zinc-blende GaAs (space group F-43m), Cu on Ga's site next to interstitial H, charge -1, atom: As with 1 H at 1.54 Å and 3 Ga at 2.45 Å, 1.5 Å from the defect by DFT-r2SCAN => net Bader charge on As in the ground state -0.28 e, shift in the QTAIM atomic charge of As from its value in the defect-free crystal 0.39 e